| Compound | Symmetry | Functional | Remark | Energy of mixing from Sc2SeS and Y2SeS in the R3m structure [meV/atom] |
|---|---|---|---|---|
| monoclinic YSc$_5$Se$_3$S$_3$ | Cm, no. 8 | DFT (LDA) | doubtful: it includes the strain energy of another functional's geometry | 19.60 |